Simulation summary

Calculations on scandium gallium chromium oxide (ScGaCr2O6) in R3, #146 with r²SCAN+U shifted to the HSE06 gap yield a long-wavelength index of refraction of 2.10, a high-frequency dielectric constant of 4.39, a refractive index at 589 nm of 2.15, a long-wavelength birefringence of 0.022, an optical birefringence at 589 nm of 0.021 and a reciprocal dispersive power of 31.
With r²SCAN+rVV10, we obtain for La6Ge2PN in P2_1/c, #14 a mean atoms-in-molecules (AIM) charge on La of 1.25 e, a mean atoms-in-molecules (AIM) charge on Ge of -1.92 e, a mean atoms-in-molecules (AIM) charge on P of -1.81 e and a mean atoms-in-molecules (AIM) charge on N of -1.83 e.
With r²SCAN, we obtain for the 193Ir Mössbauer spectrum of chromium iridium selenide (CrIrSe4) in P2_1/c, #14 a δ_IS (Ir, rel. to Ir metal) of -1.00 mm/s.
With r²SCAN+U, we obtain for sodium zirconium titanium fluoride (NaZr2TiF11) in C2/m, #12 a site-averaged Ti spin moment (incl. induced contributions) of 2 Bohr magnetons.
Calculations on LaSF in Pnma with r²SCAN yield a V_zz(La) of -3.44 ×10²¹ V/m², a lanthanum electric field gradient (EFG) asymmetry parameter of 0.24, a magnitude of the La quadrupole coupling constant of 17.1 MHz, a highest nuclear quadrupole resonance frequency of lanthanum of 3.65 MHz, a V_zz(S) of -1.02 ×10²¹ V/m² and a sulfur electric field gradient (EFG) asymmetry parameter of 0.92.
With HSE, we obtain for rubidium strontium neptunium selenide (Rb3Sr2NpSe6) in C2/m, #12 a calculated minimum direct energy gap of 1.34 eV.
With r²SCAN+SOC, we obtain for α-CdP2O6 an energy separation of the spin-split valence bands of 0.00 meV, a spin-splitting parameter α of the valence band of 0.00 eV Å, a conduction-band spin splitting Δ_c of 0.00 meV and a conduction-band spin-splitting coefficient α of 0.00 eV Å.
With r²SCAN, we obtain for cobalt iron germanide (Co2FeGe) in P4/mmm, #123 an interband ε_2 at 3 eV of 16 and an interband ε_2 at 5 eV of 8.6.
Calculations on intermetallic CaYIn4 in Pmmm, #47 with r²SCAN yield an unscreened plasma energy of the conduction electrons of 4.72 eV, a minimum Drude plasma frequency over polarization directions of 4.28 eV, a first (lowest) plasmon energy of 12.21 eV, a negative of the ratio of the real to the imaginary part of the permittivity at 633 nm of 0.21, a solar absorptance α_s (opaque) of 37 % and a fraction of daylight transmitted by a 10-nm-thick film of 20 %.
Calculations on intermetallic MoPt6Al in P4/mmm, #123 with r²SCAN yield a net magnetization of 0.12 T and a spin polarisation at the Fermi level of 44 %.
With r²SCAN, we obtain for Pd4BiAs3 in Imm2 an unscreened plasma energy of the conduction electrons of 3.88 eV, a minimum Drude plasma frequency over polarization directions of 3.17 eV, a first (lowest) plasmon energy of 17.12 eV, a negative of the ratio of the real to the imaginary part of the permittivity at 633 nm of 0.26, a solar absorptance α_s (opaque) of 35 % and a fraction of daylight transmitted by a 10-nm-thick film of 20 %.
With r²SCAN+rVV10, we obtain for lanthanum scandium sulfide (La4ScS7) in Cm, #8 an average QTAIM atomic volume of La of 21.2 Å^3, an average QTAIM atomic volume of Sc of 10.9 Å^3 and an average QTAIM atomic volume of S of 29.0 Å^3.